(001) KCuAlF₆ surface [Pnma], 2 F termination above F, from the bulk band edges; HSE06; electron affinity 4.73 eV
half-Heusler HfNiSn [F-43m]; r2SCAN with HSE06 band edges; p type limit above valence band -0.64 eV; n type limit below conduction band -1.01 eV
Sr2GaAlSe5 [Cmc21], N on Se's site, site 4a at 0 0.31 0.29; DD-RSH-CAM; transition level above valence band (+3/+2) 0.06 eV; transition level below conduction band (+3/+2) 2.59 eV; transition level above valence band (+2/+1) 0.38 eV; transition level below conduction band (+2/+1) 2.28 eV; transition level above valence band (+1/0) 1.07 eV; transition level below conduction band (+1/0) 1.58 eV
o-HfO₂ [Pca2₁], (Y_Hf + Sc_Hf) complex; PBE0 (remark: the host may rearrange around Sc_Hf–Y_Hf(0)); binding energy (positive if they attract) (Sc_Hf(0) + Y_Hf(0) → Sc_Hf–Y_Hf(0)) 0.60 eV
GaP, (Te_P + O_P) complex; HSE06 (remark: shallow levels aren't counted); highest stable charge 2 e
(100) Ba₃Pd₂Sb₄ surface [C2/m], a half layer of Ba termination above Sb; r2SCAN+rVV10; tensile surface stress averaged over directions 0.5 N/m
(100) orthorhombic AgGaS₂ surface, S termination above Ag, from the bulk band edges; HSE06; electron affinity 4.40 eV
InGaZnO₄ [P2/m], (F_O + Al_Ga) complex, an ordered alloy; HSE06; binding energy (positive if they attract) (Fermi level at the valence band's top) 0.08 eV; binding energy (positive if they attract) (Fermi level at mid-gap) 0.08 eV; binding energy (positive if they attract) (Fermi level at the conduction band's bottom) 0.08 eV; binding energy (positive if they attract) (between neutral defects) 0.08 eV